formula  system  theory  remark  log10 of the reverse rate constant in s⁻¹ (250 °C)
a-Si₃N₄ with 4.3 NH₂/nm² and 4.3 NH/nm²  reaction N-H* + SiH3Cl → N-SiH3* + HCl, surface cell area 1.16 nm², p = 10 Pa  transition-state theory on rev-vdW-DF2//r²SCAN+rVV10  this method missed its lab check on sticking probabilities; its edge-sharing tetrahedra may be unusually reactive; one patch of a glass that a learned potential made; the adsorbed by-product has given its proton to another atom; the slab has a lower form  5.5